## (10$\bar{1}$)-oriented double perovskite MoMnSr$_2$O$_6$ surface (P2$_1$/c, monoclinic), O termination above O and O, from the bulk band edges
r2SCAN+U results
ionization potential: 5.12 eV

## (112)-oriented tetragonal strontium disulfide surface (I4/mcm, tetragonal), S termination above Sr$_2$S$_2$, from the bulk band edges
HSE06 hybrid DFT results
ionization potential: 4.38 eV

## (001)-oriented double perovskite OsInSr$_2$O$_6$ surface, 2 O termination above InOs, from the bulk band edges
r2SCAN meta-GGA results
ionization potential: 4.72 eV

## CaAgF3 (Pnma), (100) surface, ending in 2 F over AgF, from the bulk band edges
HSE06 hybrid DFT results
ionization potential: 7.32 eV

## SrMn(SeO3)2 (P21/c), (011) surface, ending in O over Mn, from the bulk band edges
HSE06 hybrid DFT results
ionization potential: 6.39 eV

## (01$\bar{1}$2)-oriented rhombohedral InScO$_3$ surface (R$\bar{3}$, rhombohedral), 2 O termination above ScIn, from the bulk band edges
r2SCAN meta-GGA results
ionization potential: 6.25 eV

## (001)-oriented tetragonal GeV$_4$S$_8$ surface (I$\bar{4}$m2, tetragonal), 4 S termination above 2 V, from the bulk band edges
HSE06 hybrid DFT results
ionization potential: 6.00 eV

## TiSn3O8 (Immm), (010) surface, ending in 2 O over TiSn3O4, from the bulk band edges
r2SCAN meta-GGA results
ionization potential: 8.16 eV

## (11$\bar{1}$)-oriented monoclinic Ga$_3$ScN$_4$ surface (Cm, monoclinic), ScGaN$_2$ termination above Ga$_2$N$_2$, from the bulk band edges
r2SCAN meta-GGA results
ionization potential: 4.25 eV

## (100)-oriented tetragonal Ag$_3$SbO$_4$ surface (P4$_1$22, tetragonal), Ag termination above 2 O, from the bulk band edges
HSE06 hybrid DFT results
ionization potential: 6.14 eV

## (010)-oriented orthorhombic MgCa$_3$Te$_4$ surface (Cmmm, orthorhombic), CaMgTe$_2$ termination above Ca$_2$Te$_2$, from the bulk band edges
r2SCAN+rVV10 results
ionization potential: 5.03 eV

## FeRh2S4 (Fd-3m), (111) surface, ending in Fe over 3 S, from the bulk band edges
r2SCAN meta-GGA results
ionization potential: 6.11 eV